[r2SCAN+rVV10] amorphous Ga0.25Ge0.4Te0.05Se0.3 (remark: a learned potential made the glass): volumetric mass density = 5.058 g cm⁻³, E = 55.3 GPa, mean coordination = 3.53, avg. bond length = 2.491 angstrom, per-atom formation energy = -0.192 eV per atom